Formula, Space group, System, Theory, Remark, Result, expt.
Co2Ni2SiGe, Pm, "+1.5% uniaxial strain along [001], other dimensions held", DFT-PBEsol, -, calculated energy band gap 0.0 eV, -
OSn, #31, +2% uniaxial strain along [001], PBE+D3(BJ), -, a 3.338 Å; lattice constant b 5.683 Å; mass per unit volume 5.910 g/cm³; avg. NN distance rNN 2.147 Å; smallest first-neighbour distance of oxygen 2.147 Å; maximum distance from O to its first-shell neighbors 2.158 Å, unstrained OSn (P4/nmm): density = 6.53 g/cm³ (specific gravity)
SSeZn2, #160, at 3 GPa, DFT-PBE, -, a 3.896 Å; lattice parameter c 19.11 Å; mass per unit volume 4.796 g/cm³; avg. NN distance rNN 2.356 Å, -
alpha-Si3N4, P31c, -, GFN1-xTB (tight binding), -, me* 0.85 m_0, "Si3N4 (amorphous): electron mass = 0.5 m_e (film, approximate value)"
GaIn3Se2Te2, #5, -, DFT-PBEsol, -, a 10.53 Å; lattice constant b 8.167 Å; lattice parameter c 6.670 Å; mass per unit volume 6.181 g/cm³; avg. NN distance rNN 2.733 Å; β (conventional cell) 129.2 °, -
MoNbRu2, #123, +0.75% biaxial strain in the (100) plane, DFT-PBEsol, -, "density of states N(E) averaged over approximately EF ± 0.2 eV 1.108 states/eV per atom; E_strain 2.463 meV/atom; average in-plane normal stress (+ tensile, − compressive) 3.413 GPa", -
theta-Al2O3, C2/m, "-4.5% biaxial strain in the (001) plane, other dimensions held", DFT-PBEsol, -, avg. NN distance rNN 1.754 Å; smallest first-neighbour distance of aluminum 1.728 Å; maximum distance from Al to its first-shell neighbors 1.918 Å, -
C2HfZr, #166, on the lattice of HfTiC2, optB88-vdW, -, density of states N(E) averaged over approximately EF ± 0.2 eV 0.136 states/eV per atom, -
Hf5Pt3Si8, #6, -, PET-OMAD-S (machine-learned potential), -, G_Hill 55.98 GPa; E_VRH 149.1 GPa; isotropic Poisson ratio (VRH) 0.331; polycrystalline P-wave velocity 4.462 km/s; polycrystalline transverse sound velocity 2.241 km/s; Debye characteristic temperature from elastic data 297.9 K, -
CdS4Sn3, #12, -, HSE06@PBE, -, calculated energy band gap 0.6 eV, -
NiOS, #160, -, rev-vdW-DF2, -, average volume per atom 13 Å^3/atom, -
C, -, "two-dimensional crystal, +0.5% uniaxial strain in its plane, at right angles to a shortest lattice vector", GFN1-xTB (tight binding), "doubtful: the k-mesh, or the interpolation on it, may be too coarse; without LO-TO splitting", highest phonon wavenumber at q = 0 (without LO–TO splitting) 1510 cm^-1, -